{"formula": "CuMoO4-III", "sg": "P-1", "case": "(001) surface, 5.8 Å film", "xc": "HSE", "remark": "not the ground state", "mean nearest-neighbour distance [Å]": 1.821, "film thickness measured between the outermost atomic centers [Å]": 4.201, "shortest interatomic distance [Å]": 1.738}
{"formula": "TaNb3Mo4", "sg": "Pmmm", "case": "neutral Mo vacancy defect (VMo) (next to 6 Nb and 2 Ta), 32-atom cell, from the pure elements", "xc": "GGA-PBEsol", "formation enthalpy [eV]": 3.31}
{"formula": "SrCaNF", "sg": "R3m", "xc": "r²SCAN", "V/N [Å^3/atom]": 17.1}
{"formula": "Y3Te2S2", "sg": "P-1", "case": "neutral Y vacancy defect (VY) (next to 4 S and 2 Te), 35-atom cell", "xc": "r²SCAN", "average outward movement of the atoms coordinating the defect site [Å]": 0.073, "largest displacement of a host atom [Å]": 0.189}
{"formula": "MgHfTi2O7", "sg": "C2", "case": "neutral Ti interstitial (Ti_{i}), 33-atom cell", "xc": "r2SCAN+rVV10", "total magnetic moment per cell [μB]": 2, "highest spin magnetic moment among all atomic sites [μB]": 1.016}
{"formula": "Ga5NP2As2", "sg": "Imm2", "case": "neutral P vacancy defect (VP), 30-atom cell, from the pure elements", "xc": "DFT-LDA", "remark": "doubtful: it includes the strain energy of another functional's geometry", "formation enthalpy [eV]": 3.13}
{"formula": "AgCuHgSiS4", "sg": "I-4", "case": "Cl substitutional on S (ClS), 1 in 16", "xc": "r²SCAN", "lattice parameter a [Å]": 5.708, "c [Å]": 10.41, "average distance from the dopant site to its 4 nearest neighbors [Å]": 2.852, "ΔV/V (per-atom volumes) [%]": 2.493}
{"formula": "lead hafnate (PbHfO3)", "sg": "C2/m", "case": "(110) face, 14.9 Å film", "xc": "r²SCAN", "E_vac − E_CBM [eV]": 2.27}